formula; case; functional; remark; vacuum level difference between the polar faces (positive minus negative) [eV]
a free-standing (0001) film of 6 cation layers cut from wurtzite (P63mc) ZnO; 2×2 cell, with 3 × (NH2⁻ added on the positive face and H⁺ added on the negative face) per 36 Å² cell; LDA on r²SCAN+rVV10 geometries; "not checked against measurements; the relaxation didn't fully converge; unsure, as the film's gap is nearly or fully closed in r2SCAN+rVV10; sensitive to the arrangement of H"; 2.18
Pca2_1 ZrO2 (011) slab in vacuum (8 cation layers); polar axis c, with 3 HCl taken up on each face per 38 Å² cell; LDA on r²SCAN+rVV10 geometries; "not checked against measurements; it may have no barrier to the lower form; sensitive to the arrangement of H; only metastable"; -0.30
a free-standing (101) film of 8 cation layers cut from polar orthorhombic (Pca21) Hf0.5Zr0.5O2; polar axis c, Hf and Zr in alternate planes, with 3 NH3 taken up on each face per 37 Å² cell; r²SCAN on r²SCAN+rVV10 geometries; "not checked against measurements; it may have no barrier to the lower form; some molecules are loosely bound and turn easily; sensitive to the arrangement of H; only metastable"; -1.09